formula & symmetry & case & method & VBM depth below vacuum [eV] \\
\hline
wurtzite AlP & P63mc & (10-10) surface, 13.4 Å film & HSE06 & 6.2 \\
indium monotelluride & P6₃/mmc & two-dimensional crystal, number of layers: 2 & r2SCAN & 5.3 \\